Computed values

crystal  space group  method  mean Bader charge (Rh) [e]  mean Bader charge (Zn) [e]  mean Bader charge (Si) [e]
Rh2Zn2Si  P4/mbm  DFT (r2SCAN)  -1.02  0.44  1.15